Computed values

## In<sub>2</sub>AlP<sub>2</sub>As (No. 119)
SG4 results
transverse elastic wave velocity in the polycrystal: 2.680 km/s
elastic-constant Debye temperature T<sub>D</sub>: 307.8 K

## CdZnSi2Sb2P2 (C2)
SevenNet-l3i5 (machine-learned potential) results
transverse elastic wave velocity in the polycrystal: 2.188 km/s
elastic-constant Debye temperature T<sub>D</sub>: 251.3 K